LAK on r2SCAN geometries predicts that an O atom (bonded to 1 In and 2 Ga; to 1 In and 2 Zn without the defect; 2.78 Å from the defect) at interstitial H (charge -1; as H on metal; nearest metals Zn at 1.6 Å, Zn at 1.8 Å, In at 2.6 Å, Ga at 3.1 Å and Ga at 3.4 Å) in amorphous oxide with a metal composition of In:Ga:Zn = 2:3:1 (remark: such values missed their lab check; a learned potential made the glass; usually not the lowest form at this charge; includes a lasting rearrangement of the glass) has a C_Q (e²qQ/h) of ¹⁷O of 5.66 MHz.
DD-PBE0 on HSE06 geometries predicts that F on O's site next to Ge on Al's site in alpha-Al2O3 (space group R-3c) (charge +1, spin 1/2, about C1 symmetry) (remark: this charge is never the stable one) has a N↑ − N↓ summed over all Al atoms of 0.01 electrons, a N↑ − N↓ summed over all F atoms of 0.10 electrons, a N↑ − N↓ summed over all Ge atoms of 0.45 electrons and a N↑ − N↓ summed over all O atoms of 0.45 electrons.
rev-vdW-DF2 gives an ordered monolayer of the amine C10H6F17N (R-NH2 → RNH2*, R = 1H,1H,2H,2H-perfluorodecyl) on clean silver (111) surface (coverage 2.32 molecules nm⁻², 1 per surface cell) a number of gauche defects in the tails of 0 per cell, a ⟨N_bonds⟩ (molecule–surface) of 1 per molecule and a d(N_mol–Ag_surf) of 2.43 Å.
harmonic transition-state theory on optB88-vdW//rev-vdW-DF2 gives *H₂O + *I → *HI + *OH on NiSi(010) (Ni/Si-terminated, cell axes b < a < c) (remark: the same calculation in rev-vdW-DF2 missed its lab check on barriers) a 200 °C forward rate constant per site at unit coverages, log10(k/s⁻¹) of 5.4, a 300 °C forward rate constant per site at unit coverages, log10(k/s⁻¹) of 6.7, a 400 °C forward rate constant per site at unit coverages, log10(k/s⁻¹) of 7.6 and a log10 of the backward rate constant in site⁻¹ s⁻¹ at 300 °C and unit coverages of 9.1.
hybrid DFT (HSE06) gives P-on-In defect near the interface of Al₂O₃ on an In-terminated InP(001) substrate (InP side of interface 1 (upper cation-terminated (001) face, against Al₂O₃), 0.9 Å deep, coordinated by 2 O + 2 P) (remark: one site in one model; one charge is only metastable; a charge may be bound only by the small cell; this method missed its lab check) a (+2/+1) charge transition level above the VBM of InP of 1.38 eV, an Ec − E(+2/+1), InP of -0.06 eV, a defect level (+2/+1) above EV of a-Al₂O₃ of 3.11 eV and an energy from the +2/+1 transition level up to the amorphous Al₂O₃ CBM of 2.33 eV.
DD-PBE0 on HSE06 geometries predicts that the Nb_Zr–Va_O pair in m-ZrO₂ (charge 0, spin 1/2, on the O site with 4 Zr at a mean 2.21 Å, about C1 symmetry, nucleus: Zr with 7 O at 2.05 to 2.28 Å, 3.41 Å from the atom with the most spin) (remark: hardly checked against measurements for such a metal; the isotropic part is numerically unsure by about 3 MHz; the isotropic part lacks core polarization) has an a_iso(⁹¹Zr) of -8.16 MHz.
DFT-PBEsol predicts that V at the Σ11 (113)[1-10] symmetric tilt grain boundary in fcc Cu (one solute atom per 0.85 nm²) (remark: only its sign in r2SCAN was checked against measurements) has a Rice-Wang change in work of separation per solute atom, solute left in its as-cleaved position (negative if embrittling) of 0.55 eV.
r2SCAN with semicore states gives an O atom (bonded to 3 Ga at 1.90 to 1.92 Å) in Ga₂O₃ in the amorphous state (quenched sample no. 7, free of defects) (remark: such values missed their lab check; a learned potential made the glass) a C_Q (e²qQ/h) of ¹⁷O of 5.59 MHz.
optB86b-vdW predicts that Al₂Te₃ bilayer (α-In₂Se₃ type) with the upper layer fourfold side down on the lower layer fourfold side up, sliding from AcBbA BcCaB to AcBbA CaAbC (sites labeled bottom to top, uppercase for anions and lowercase for cations) (remark: not checked against measurements; sensitive to the choice of valence shells) has an interlayer cohesive energy of 18.60 meV/Å² and a maximum lateral force per unit area during interlayer sliding of 285 MPa.
DFT (r2SCAN) gives the Na_Sn defect in Zn₂SnO₄ (space group P4₁22, #91) (remark: this charge state isn't settled) a local magnetic moment on the Na atom in charge state 0, within its PAW sphere of 0.00 μB and a local magnetic moment on the Na atom in charge state -2, within its PAW sphere of 0.00 μB.
RPBE predicts that Ru on the Sc site at the Σ11 (113)[1-10] symmetric tilt grain boundary in L1_2 Al₃Sc (areal solute density 1/1.11 nm⁻²) (remark: not checked against measurements) has a minimum segregation energy over all sites, relative to a substitutional site in bulk Al₃Sc (negative if bound) of -1.00 eV.
r2SCAN-D4/SMD//B3LYP-D4 predicts that the aqueous cleavage of the Si-O bond of SiH(CH3)2-OSiH3 (a cluster model of a silylated oxide or low-k film) by OH⁻ (3 further explicit waters, etchant at 1 mol/L, associative path) (remark: this method missed its lab check) has a G(reactant complex) − G(separated reactants) at 25 °C of 36.1 kJ/mol, a free energy of the Si–O bond-forming transition state TS1 relative to the isolated reactants at 25 °C of 53.7 kJ/mol, a Gibbs free energy of the intermediate (adduct) relative to the separated reactants at 25 °C of 44.4 kJ/mol, a relative free energy of TS2 at 25 °C (Si-O cleavage, separated reactants taken as zero) of 51.8 kJ/mol and a Gibbs free energy change from the separated reactants to the product complex at 25 °C of -3.3 kJ/mol.
LC-ωPBE-D3(BJ)/SMD//B3LYP-D4 predicts that the formation of CH₃COOH and SiF₂(OH)(OCH₂SiH₃) from CH₃C(O)OOH and SiF₂(OH)(CH₂SiH₃) in aqueous solution (1 molar in pure water, molecules treated as undissociated, explicit solvent omitted) (remark: checked against only a few measurements) has a free energy of reaction ΔGr (T = 25 °C) of -297.1 kJ/mol.
ωB97M-V/SMD//B3LYP-D4 predicts that the Zr(OH)₃-NHZr(OH)₃ + H₃O⁺ acid hydrolysis reaction (aq, Zr–N cleavage, cluster model of oxidized Zr nitride surface) (hydrolysis in 1 M etchant with 3 extra explicit solvent waters) (remark: this method missed its lab check; the metal has fewer neighbors than in many solids, so may react far more easily than its film; the metal may hold too few waters; ωB97M-V's barriers on metals are below measured ones; forms with a further bridge, which can be much lower, were left out) has a continuum solvation component of the Gibbs free energy barrier at 25 °C of -0.1 kJ/mol, a zero-point vibrational energy (ZPVE) contribution to the Gibbs energy of activation at 25 °C of -8.5 kJ/mol, a thermal enthalpy correction to ΔG‡ (excluding ZPE) at 25 °C of -0.2 kJ/mol and a −TΔS‡ at 25 °C of -1.0 kJ/mol.
DFT-PBEsol gives C on O's site in a stack of amorphous ZrO2 between TiN(001) electrodes with 5.2 more O per nm² (1.0 Å from the electrode's outer plane at interface 1, at a site bonded to 1 Ti + 2 Zr, 8.6×10¹³ per cm²) (remark: one site in one model; the defect moves or rebonds away from this site; includes another atom's leaving its site; includes a wider rearrangement of the stack; not checked against measurements) a ΔE_form (Fermi level of the electrode, bulk graphite and O₂ molecule references) of 5.92 eV.
rev-vdW-DF2//r2SCAN+rVV10 predicts that the reaction N2H4(g) → NH2* + NH2* (dissociative adsorption; NH2 goes to the In adatom and NH2 to the N rest atom) at an adatom and the nearest rest atom (bare In and bare N) on In-adatom-stabilized clean InN(000-1)-(2×2) surface (1.30 nm² supercell) (remark: not checked against measurements) has a precursor-state adsorption energy before reaction (negative = bound) of -1.30 eV and a reaction energy relative to the separated reactants of -2.13 eV.
ωB97M-V//ωB97X-D3(BJ) predicts that gaseous GaCl2(NiPr2) (name: dichloro(diisopropylamido)gallium) (remark: the ion is at best metastable) has a ΔE for cation relaxation from the neutral equilibrium structure of -0.52 eV.
rev-vdW-DF2 predicts that the reaction Ru(dmbd)(CO)3* → Ru(CH3C(CH)C(CH2)CH3)(CO)3* + H* on Ru(10-15) precovered with 11.8 H per nm² (1.69 nm² cell, dmbd: 2,3-dimethylbutadiene) (remark: this method missed its lab check on clean surfaces' barriers; an adsorbed state may be short-lived; it may split as it lands) has a reaction barrier measured from the adsorbed reactant of 0.84 eV.
r2SCAN+rVV10 predicts that a gain peak (mostly the antisymmetric deformation of CH3 bonded to O) in the infrared difference spectrum (after less before, reacting groups only, field normal to the surface, 20 cm-1 line width) of the step O-H* + Si(nPr)(OMe)3 → O-Si(OMe)3* + C3H8 on SiO₂ (amorphous, surface OH: 4.1 nm⁻²) (1.5 nm² surface cell) (remark: such values missed their lab check in r2SCAN+rVV10; one small patch, and a learned potential made the glass; the product may have lower forms) has a harmonic frequency of 1485 1/cm.
HSE06 on r2SCAN geometries predicts that an O atom (bonded to 1 Ga and 2 Zn; 3.04 Å from the defect) at an O vacancy holding one H (charge -1; as H on metal; the missing O was bonded to 4 Zn; nearest metals Zn at 1.9 Å, Zn at 2.0 Å, Zn at 2.1 Å, Zn at 2.2 Å and Zn at 3.4 Å) in amorphous Ga-Zn-O with Ga:Zn = 1:5 (remark: such values missed their lab check; a learned potential made the glass; it may ionize in a larger cell; metals trap two of the electrons, and in HSE06 such forms are almost never as stable as charge +1) has a C_Q (e²qQ/h) of ¹⁷O of 5.50 MHz.
RPBE at r2SCAN's lattice predicts that the C_O–Sr_Hf pair in ferroelectric orthorhombic HfO₂ (charge +1, at a 3-fold site of O, C1 symmetry, local vibrational mode: the highest of 2) (remark: its lab check passed, but had no case like this) has a harmonic vibrational frequency of 1048 1/cm.
ωB97M-V//ωB97X-D3(BJ) predicts that the gas-phase ion-pair formation e⁻ + AlMe2(hmds) → AlMe(hmds)⁺ (rearranged) + CH3⁻ + e⁻ (hmds: bis(trimethylsilyl)amido) (remark: not checked against measurements) has a 0 K thermochemical threshold energy of 8.86 eV.
LAK on r2SCAN geometries predicts that Pb-doped 3C-SiC (F-43m) with 3.12% of the C sites substituted (1.5×10²¹ cm⁻³) (neutral dopants arranged periodically, fixed undoped r2SCAN cell, without spin-orbit interaction) (remark: not checked against measurements; the valence band edge is ill-defined) has a calculated band centre of the second-lowest impurity band in the band gap above the VBM of 1.09 eV, a calculated lower edge of the second-lowest in-gap impurity band relative to the valence band maximum of 0.96 eV, a calculated top of the second-lowest impurity band in the gap above the valence band edge of 1.30 eV, a filling of the second-lowest dopant-induced band in the gap of 100 %, a share on Pb of the second-lowest impurity band in the gap of 31 % and a share on Pb's neighbours of the second-lowest impurity band in the gap of 21 %.
ωB97X-D3(BJ) gives the SiH(CH₃)(OH)₂···H₂O precursor complex on the gas-phase protolysis pathway to SiH(OH)₃ + CH₄ (singlet state) a r(H–C) for the bond made in the reaction of 3.38 Å and a H-C MBO (bond formed on reaction) of 0.00.